compound & system & functional & remark & result \\
\hline
hydroxylated ZrO$_2$($\bar{1}$11) in the monoclinic phase, with 4.5 bridging OH/nm² & H2O adsorbed on a full inhibitor layer of ethanol (bound by EtOH + OH* → C2H5O* + H2O; 4.5 per nm²), A = 1.33 nm² per cell & transition-state theory on optB88-vdW//r2SCAN+rVV10 & r2SCAN+rVV10 missed its lab check on layers' densities and losses & Arrhenius desorption activation energy of the intact molecule at 250 °C 1.06 eV; log10 of the rate constant for non-dissociative desorption in s⁻¹ at 150 °C 4.2; log10 of the rate constant for non-dissociative desorption in s⁻¹ at 250 °C 6.6; log10 of the rate constant for non-dissociative desorption in s⁻¹ at 350 °C 8.3; log10 of the rate constant for non-dissociative desorption in s⁻¹ at 450 °C 9.5 \\
Mo native oxide, modeled as a-MoO$_3$ with 4.1 OH/nm² & reaction Hf(NMe2)4 → Hf(NMe2)3* + NMe2* (Hf(NMe2)4 = tetrakis(dimethylamido)hafnium) at a full inhibitor layer of pyridine (bound by pyridine → C5H4N* + H*; 2.0 per nm²), at a gas pressure of 10 Pa, in a 1.46 nm² simulation cell & transition-state theory on HSE06-D3(BJ)//r2SCAN+rVV10 & not checked against measurements; a surface atom is drawn up, over an unknown barrier; from a constrained structure, not a true saddle; its electronic state is in doubt; one patch of a glass that a learned potential made; with estimated vibrations & decadic logarithm of the rate coefficient in s⁻¹ for reaction out of the adsorbed state at 250 °C 0.6 \\
bare Pt(111) & reaction Hf(OiPr)4 → Hf(OiPr)3* + OiPr* (Hf(OiPr)4 = tetraisopropoxohafnium), 1.67 nm² cell, gas at 10 Pa & transition-state theory on rev-vdW-DF2//r2SCAN+rVV10 & this method missed its lab check on sticking probabilities; its electronic state is in doubt; the product can fall back, so it assumes a further step that takes 1 s; the saddle may be that of another motion; with estimated vibrations & log10 of the net rate per site in s⁻¹ at 150 °C, for this reaction in the absence of competing ones -4.4; log10 of the net rate per site in s⁻¹ at 250 °C, for this reaction in the absence of competing ones -3.2; log10 of the net rate per site in s⁻¹ at 350 °C, for this reaction in the absence of competing ones -2.4; log10 of the net rate per site in s⁻¹ at 450 °C, for this reaction in the absence of competing ones -3.4 \\
methylated a-SiO$_2$ representing SiOCH, with surface densities of 2.8 nm⁻² for Si-CH$_3$ and 1.4 nm⁻² for OH & hydridodimethylaluminium adsorbed on a full inhibitor layer of (dimethylamino)trimethylsilane (bound by SiMe3(NMe2) + H* → SiC3H9* + C2H7N; 0.7 per nm²), at a gas pressure of 10 Pa, in a 1.45 nm² simulation cell & transition-state theory on rev-vdW-DF2//r2SCAN+rVV10 & not checked against measurements; one patch of a glass that a learned potential made; the slab may have a lower form; with estimated vibrations & log10 of the equilibrium fractional coverage by the intact molecule at 250 °C, ignoring reactions -7.6 \\
TiN(111), with a full layer of O in the places of the next N, and H on one O in three & (1-ethyl-1,4-cyclohexadiene)(ethylbenzene)ruthenium adsorbed, 0.93 nm² cell & transition-state theory on r2SCAN+rVV10 & not checked against measurements; crowded by its periodic images & Arrhenius desorption activation energy of the intact molecule at 250 °C 1.29 eV; log10 of the prefactor of molecular desorption in s⁻¹ at 250 °C 18.5; log10 of the rate constant for non-dissociative desorption in s⁻¹ at 150 °C 3.1; log10 of the rate constant for non-dissociative desorption in s⁻¹ at 250 °C 6.1; log10 of the rate constant for non-dissociative desorption in s⁻¹ at 350 °C 8.1; log10 of the rate constant for non-dissociative desorption in s⁻¹ at 450 °C 9.5 \\
pristine W(110) & reaction SiH2(NEt2)2 → SiH2(NEt2)* + NEt2* (SiH2(NEt2)2 = bis(diethylamino)silane) at a full inhibitor layer of butanethiol (bound by BuSH → C4H9S* + ½ H2; 6.1 per nm²), less one molecule per cell,, at a gas pressure of 10 Pa, in a 1.48 nm² simulation cell & transition-state theory on optB88-vdW//r2SCAN+rVV10 & not checked against measurements; from a constrained structure, not a true saddle; the final products' energy is unknown; the inhibitors move aside, over an unknown barrier; the reference layer relaxed to a lower form; the top may be a constrained point on the way into the layer; with estimated vibrations & log10 of the net rate per site in s⁻¹ at 150 °C, for this reaction in the absence of competing ones -35.7; log10 of the net rate per site in s⁻¹ at 250 °C, for this reaction in the absence of competing ones -29.6; log10 of the net rate per site in s⁻¹ at 350 °C, for this reaction in the absence of competing ones -25.3 \\
OH-covered wurtzite CoO(0001) (5.7 bridging OH/nm²) as a model for the native oxide on Co & reaction HfCl4 → HfCl3* + Cl* at a full inhibitor layer of (dimethylamino)trimethylsilane (bound by SiMe3(NMe2) + H* → SiC3H9* + C2H7N; 2.8 per nm²), less one molecule per cell,, A = 1.40 nm² per cell & optB88-vdW//r2SCAN+rVV10 & not checked against measurements; this method nearly closes the oxide's gap & ΔE‡ relative to the separated reactants -3.01 eV; E$_{TS}$ − E$_{IS}$, with the adsorbed state as initial state (IS) 0.23 eV; shift of the transition-state energy by the inhibitor, inhibited less uninhibited surface, each at its best site -0.46 eV; reaction energy to the adsorbed products, relative to the separated reactants -3.28 eV \\
pristine Ru(0001) & reaction Ru(tmm)(CO)3 → Ru(tmm)(CO)2* + CO* (Ru(tmm)(CO)3 = tricarbonyl(trimethylenemethane)ruthenium) at a full inhibitor layer of FC6H4NH2 (bound by FC6H4NH2 → C6H5NF* + ½ H2; 2.5 per nm²), less one molecule per cell,, A = 1.57 nm² per cell & rev-vdW-DF2//r2SCAN+rVV10 & not checked against measurements & reaction energy to the adsorbed products, relative to the separated reactants -2.85 eV \\
OH-terminated amorphous HfO$_2$ (6.7 OH nm⁻²) & reaction Ru(dmbd)(CO)3 → Ru(dmbd)(CO)2* + CO (Ru(dmbd)(CO)3 = tricarbonyl(2,3-dimethylbutadiene)ruthenium), A = 1.19 nm² per cell & HSE06-D3(BJ)//r2SCAN+rVV10 & not checked against measurements; one patch of a glass that a learned potential made & reaction energy from the separated reactants to the separated products, with the surface annealed 0.15 eV \\
pristine Cu(111) & reaction RuCpEt(CO)2 → Ru(C5H5)Et(CO)* + CO* (RuCpEt(CO)2 = dicarbonyl(cyclopentadienyl)(ethyl)ruthenium) at a full inhibitor layer of butanethiol (bound by BuSH → C4H9S* + ½ H2; 6.1 per nm²), at a gas pressure of 10 Pa, in a 1.48 nm² simulation cell & transition-state theory on r2SCAN+rVV10 & not checked against measurements; a surface atom is drawn up, over an unknown barrier; from a constrained structure, not a true saddle; its electronic state is in doubt; with estimated vibrations & Arrhenius activation energy at 250 °C, relative to the adsorbed state 3.95 eV; log10 of the pre-exponential factor for the reaction from the adsorbed state in s⁻¹ at 250 °C 12.2; decadic logarithm of the rate coefficient in s⁻¹ for reaction out of the adsorbed state at 250 °C -25.8; log10 of the reaction probability per surface collision at 250 °C -41.1 \\
a-Al$_2$O$_3$ with 7.2 F/nm² & reaction F* + HfCl4 → Cl* + HfFCl3 at a full inhibitor layer of aniline (bound by aniline → aniline*; 0.9 per nm²), at a gas pressure of 10 Pa, in a 1.11 nm² simulation cell & transition-state theory on ωB97M-V//r2SCAN+rVV10 & not checked against measurements; in the adsorbed product the ligand only bridges to the surface; one patch of a glass that a learned potential made; the slab has a lower form; with estimated vibrations & log10 of the net rate per site in s⁻¹ at 150 °C, for this reaction in the absence of competing ones 1.5; log10 of the net rate per site in s⁻¹ at 250 °C, for this reaction in the absence of competing ones 4.0; log10 of the net rate per site in s⁻¹ at 350 °C, for this reaction in the absence of competing ones 4.0 \\
H-terminated 4H-SiC(0001) (one H per surface Si atom) & reaction Si-H* + MoF6 → Si-MoF5* + HF, A = 0.98 nm² per cell & optB88-vdW//r2SCAN+rVV10 & not checked against measurements; on the hexagonally stacked one of this polytype's two terraces & reaction energy to the adsorbed products, relative to the separated reactants 1.45 eV; ΔE$_{rxn}$ (separated reactants → separated products) 1.67 eV; product desorption energy 0.22 eV \\
bare Mo(110) & triisobutylaluminium adsorbed on a full inhibitor layer of (dimethylamino)trimethylsilane (bound by SiMe3(NMe2) → SiC5H14N* + ½ H2; 2.0 per nm²), 1.54 nm² cell & rev-vdW-DF2//r2SCAN+rVV10 & not checked against measurements & molecular adsorption energy, E(surface + molecule) − E(surface) − E(molecule) -0.82 eV \\
(110)-oriented silicon terminated with one hydrogen per topmost surface atom & reaction Si-H* + HfCp(NMe2)3 → Si-Hf(C5H5)(NMe2)2* + HNMe2 (HfCp(NMe2)3 = (cyclopentadienyl)tris(dimethylamido)hafnium), at a gas pressure of 10 Pa, in a 1.25 nm² simulation cell & transition-state theory on optB88-vdW//r2SCAN+rVV10 & r2SCAN+rVV10 missed its lab check on sticking probabilities; a higher saddle may lie on the way & Arrhenius activation energy at 250 °C, relative to the adsorbed state 0.71 eV; decadic logarithm of the rate coefficient in s⁻¹ for reaction out of the adsorbed state at 250 °C 5.5; log10 of the reaction probability per surface collision at 250 °C -6.6 \\
AlN(0001), with NH2 on three in four of the top Al atoms and NH3 on the rest, carrying the product of Mo(C6H6)2 → Mo(C6H6)* + C6H6 & reaction Mo(C6H6)* + H2 → Mo(H2)* + C6H6 (with the co-reactant's H-H bond parted), at a gas pressure of 10 Pa, in a 1.00 nm² simulation cell & transition-state theory on rev-vdW-DF2//r2SCAN+rVV10 & not checked against measurements; a lower path may exist; from a constrained structure, not a true saddle; its electronic state is in doubt; the polar slab has an unscreened field; the precursor's own reaction is doubtful; with estimated vibrations & log10 of the net rate per site in s⁻¹ at 150 °C, for this reaction in the absence of competing ones -17.4; log10 of the net rate per site in s⁻¹ at 250 °C, for this reaction in the absence of competing ones -13.3; log10 of the net rate per site in s⁻¹ at 350 °C, for this reaction in the absence of competing ones -10.6; log10 of the net rate per site in s⁻¹ at 450 °C, for this reaction in the absence of competing ones -8.6 \\
bare NiSi(010), in the setting Pnma, whose b is the shortest axis & reaction Hf(NMe2)4 → C8H23HfN4* + H* (by C-H scission; Hf(NMe2)4 = tetrakis(dimethylamido)hafnium) at a full inhibitor layer of aniline (bound by aniline → C6H6N* + H*; 2.7 per nm²), 1.13 nm² cell & rev-vdW-DF2//r2SCAN+rVV10 & not checked against measurements; the slab has a lower form & ΔE‡ relative to the separated reactants 0.60 eV; E$_{TS}$ − E$_{IS}$, with the adsorbed state as initial state (IS) 1.53 eV; shift of the transition-state energy by the inhibitor, inhibited less uninhibited surface, each at its best site 2.32 eV; reaction energy to the adsorbed products, relative to the separated reactants -0.60 eV \\
pristine Co(0001) & reaction Hf(OiPr)4 → C12H27HfO4* + H* (by C-H scission; Hf(OiPr)4 = tetraisopropoxohafnium), A = 1.47 nm² per cell & optB88-vdW//r2SCAN+rVV10 & not checked against measurements & reaction energy to the adsorbed products, relative to the separated reactants -1.80 eV \\
β-Si3N4(0001) with 6.0 OH and 6.0 NH per nm², carrying the product of O-H* + Ru(PhEt)(Et-chd) → O-Ru(PhEt)(Et-chd·H)* & reaction Ru(PhEt)(Et-chd·H)* + H2 → RuH(PhEt)(Et-chd·H)* + H* (with that H on an atom that held the fragment), at a gas pressure of 10 Pa, in a 1.50 nm² simulation cell & transition-state theory on optB88-vdW//r2SCAN+rVV10 & not checked against measurements; a by-product's leaving isn't counted; a lower path may exist; a product has no bond to the surface, and might desorb; other bonds change too; the product can fall back, so it assumes a further step that takes 1 s; the slab has a lower form; with estimated vibrations & log10 of the net rate per site in s⁻¹ at 150 °C, for this reaction in the absence of competing ones -7.0; log10 of the net rate per site in s⁻¹ at 250 °C, for this reaction in the absence of competing ones -5.4; log10 of the net rate per site in s⁻¹ at 350 °C, for this reaction in the absence of competing ones -6.1; log10 of the net rate per site in s⁻¹ at 450 °C, for this reaction in the absence of competing ones -6.9 \\
amorphous Si2N2O with 1.7 NH2, 3.4 OH and 3.4 NH per nm² & reaction O-[C3H9Si]* + Ru(EtCp)2 → O-Ru(EtCp)* + [C3H9Si]EtCp (Ru(EtCp)2 = bis(ethylcyclopentadienyl)ruthenium) at a full inhibitor layer of (dimethylamino)trimethylsilane (bound by SiMe3(NMe2) + H* → SiC3H9* + C2H7N; 2.5 per nm²), less one molecule per cell,, 1.18 nm² cell, gas at 10 Pa & transition-state theory on optB88-vdW//r2SCAN+rVV10 & not checked against measurements; a higher saddle may lie on the way; from a constrained structure, not a true saddle; its edge-sharing tetrahedra may be unusually reactive; one patch of a glass that a learned potential made; the slab has a lower form; with estimated vibrations & log10 of the net rate per site in s⁻¹ at 150 °C, for this reaction in the absence of competing ones -36.5; log10 of the net rate per site in s⁻¹ at 250 °C, for this reaction in the absence of competing ones -29.8; log10 of the net rate per site in s⁻¹ at 350 °C, for this reaction in the absence of competing ones -25.2 \\
uncovered cubic TaN(100) in a distorted form & MoOCl4 adsorbed, A = 1.54 nm² per cell & transition-state theory on rev-vdW-DF2//r2SCAN+rVV10 & not checked against measurements; a bond of the adsorbed molecule is much longer than in the gas; a structure isn't fully relaxed; its electronic state is in doubt; the ideal slab's distortion is peculiar to this cell & Arrhenius desorption activation energy of the intact molecule at 250 °C 6.63 eV; log10 of the rate constant for non-dissociative desorption in s⁻¹ at 150 °C -59.6; log10 of the rate constant for non-dissociative desorption in s⁻¹ at 250 °C -44.5; log10 of the rate constant for non-dissociative desorption in s⁻¹ at 350 °C -34.3; log10 of the rate constant for non-dissociative desorption in s⁻¹ at 450 °C -26.9 \\
amorphous WO$_3$ surface bearing 4.1 OH groups per square nanometer, a model of the native oxide on W metal & dicarbonyl(methylcyclopentadienyl)(nitrosyl)molybdenum adsorbed, A = 1.46 nm² per cell & rev-vdW-DF2//r2SCAN+rVV10 & not checked against measurements; one patch of a glass that a learned potential made & molecular adsorption energy, E(surface + molecule) − E(surface) − E(molecule) -0.75 eV \\
hydroxylated hexagonal La2O3(0001), with 10.0 OH per nm² & MoF6 adsorbed, 1.20 nm² cell & transition-state theory on rev-vdW-DF2//r2SCAN+rVV10 & not checked against measurements; includes a surface proton's move; the slab has a lower form; the surface has many forms, and lower ones may exist & Arrhenius desorption activation energy of the intact molecule at 250 °C 2.98 eV; log10 of the rate constant for non-dissociative desorption in s⁻¹ at 150 °C -16.7; log10 of the rate constant for non-dissociative desorption in s⁻¹ at 250 °C -9.9; log10 of the rate constant for non-dissociative desorption in s⁻¹ at 350 °C -5.3; log10 of the rate constant for non-dissociative desorption in s⁻¹ at 450 °C -2.0 \\
Si$_{0.5}$Ge$_{0.5}$(100) with OH on each dimer's Si and H on its Ge, on alternate sides of the row & reaction O-H* + MoCl5 → O-MoCl4* + HCl, at a gas pressure of 10 Pa, in a 1.22 nm² simulation cell & transition-state theory on r2SCAN+rVV10 & this method missed its lab check on sticking probabilities; one random arrangement of the alloy & log10 of the net rate per site in s⁻¹ at 150 °C, for this reaction in the absence of competing ones 4.2; log10 of the net rate per site in s⁻¹ at 250 °C, for this reaction in the absence of competing ones 4.1; log10 of the net rate per site in s⁻¹ at 350 °C, for this reaction in the absence of competing ones 4.1; log10 of the net rate per site in s⁻¹ at 450 °C, for this reaction in the absence of competing ones 4.1 \\